Simulation summary

compound, space group, case, functional, spread of the adsorption energy of H over BEEF-vdW's ensemble [eV], spread of the adsorption energy of N over BEEF-vdW's ensemble [eV], spread of the adsorption energy of H less that of N over BEEF-vdW's ensemble [eV]
orthorhombic W₃Mn₃B₄ (tungsten manganese boride), "Amm2, no. 38", (122) surface, the study of adsorption in BEEF-vdW (on RPBE's structures), 0.06, 0.17, 0.16